Computed values

We ran rev-vdW-DF2 on cyclo[C(CH3)(O)CHCCCH] adsorbed on Rh(100) and found that its net Bader charge on the adsorbate is -0.88 e, its work function change on adsorption (one adsorbate per 1.16 nm²) is -0.53 eV and its highest harmonic wavenumber of the adsorbate is 3060 cm-1.
When atomic H adsorbed on Ir(111) precovered with 2.5 hfac per nm² (1.61 nm² cell, hfac: hexafluoroacetylacetonate) is calculated with rev-vdW-DF2, the net Bader charge on the adsorbate is -0.04 e, the work function change on adsorption is 0.00 eV and the highest harmonic wavenumber of the adsorbate is 2164 cm-1.
When c-C(CHC)CHCHCHCH on RuAl(110) with mixed Al/Ru termination is calculated with rev-vdW-DF2, the net Bader charge on the adsorbate is -1.24 e, the work function change on adsorption (one adsorbate per 1.01 nm²) is -0.59 eV and the highest harmonic wavenumber of the adsorbate is 3105 cm-1.
We ran rev-vdW-DF2 on O2* on Ru(10-15) at an EtCp precoverage of 1.8 nm⁻² (cell cross-section 1.69 nm^2) (remark: an adsorbed state may be short-lived; it may split as it lands) and found that its net Bader charge on the adsorbate is -0.91 e, its work function change on adsorption is 0.27 eV and its highest harmonic wavenumber of the adsorbate is 861 cm-1.
We ran r2SCAN+rVV10 on adsorbed CF4 on a hydroxylated rutile SnO2(110) slab with 4.7 terminal OH and 4.7 bridging OH per square nanometre (0.78 intact molecules per nm²) and found that its net Bader charge on the adsorbate is -0.02 e and its vacuum level shift on adsorption is 0.00 eV.
We ran rev-vdW-DF2 on surface-bound cyclo-CH(SiCl)CHCHCHCH on Si-terminated, (210)-oriented HfSi (unit cell with b < c < a) and found that its net Bader charge on the adsorbate is -0.64 e, its work function change on adsorption (one adsorbate per 1.07 nm²) is -0.26 eV and its highest harmonic wavenumber of the adsorbate is 3134 cm-1.
We ran r2SCAN+rVV10 on N2 adsorbed on bare rutile TiO2(110) (coverage 0.87 per nm², intact) and found that its net Bader charge on the adsorbate is 0.01 e and its vacuum level shift on adsorption is -0.22 eV.
We ran r2SCAN+rVV10 on NH2 on fluorinated monoclinic ZrO2(001) with F_br at 7.5 nm⁻² (0.93 intact molecules per nm²) and found that its net Bader charge on the adsorbate is 0.06 e, its vacuum level shift on adsorption is -0.68 eV and its magnitude of the adsorbate's Hirshfeld spin moment is 0.92 μB.
We ran rev-vdW-DF2 on adsorbed SiHI2 on iPr-dad-precovered (0.6 nm⁻²) Ni/Si-terminated NiSi(111) (1.54 nm² cell, iPr-dad: 1,4-diisopropyl-1,4-diazabutadiene) and found that its net Bader charge on the adsorbate is -0.31 e, its work function change on adsorption is 0.34 eV and its highest harmonic wavenumber of the adsorbate is 2099 cm-1.
When CO2 on GaN(0001) with the top Ga atoms 75% OH- and 25% H2O-covered (0.95 intact molecules per nm²) is calculated with r2SCAN+rVV10 (remark: the slab has an unscreened polarization field; the surface is metastable, as it has a lower form; at best metastable, as a reacted form is lower in r2SCAN+rVV10), the net Bader charge on the adsorbate is -0.01 e and the vacuum level shift on adsorption is 0.00 eV.
When HI* on C6H6-precovered Mo(110), 1.7 C6H6 nm⁻² (cell cross-section 1.75 nm^2) is calculated with rev-vdW-DF2, the net Bader charge on the adsorbate is -0.26 e, the work function change on adsorption is -0.03 eV and the highest harmonic wavenumber of the adsorbate is 1190 cm-1.
When AlI3 adsorbed on Al/Ir-terminated IrAl(110) precovered with 15.6 Ir per nm² (1.02 nm² cell) is calculated with rev-vdW-DF2 (remark: a bond is so stretched that an adsorbate may be little more than its pieces; an adsorbed state may be short-lived; it may split as it lands), the net Bader charge on the adsorbate is 1.11 e, the work function change on adsorption is -0.99 eV and the highest harmonic wavenumber of the adsorbate is 374 cm-1.
We ran rev-vdW-DF2 on SiH3Cl adsorbed on Si-terminated NiSi2(111) precovered with 15.6 Ni per nm² (cell cross-section 1.15 nm^2) and found that its net Bader charge on the adsorbate is -0.10 e, its work function change on adsorption is 0.01 eV and its highest harmonic wavenumber of the adsorbate is 2134 cm-1.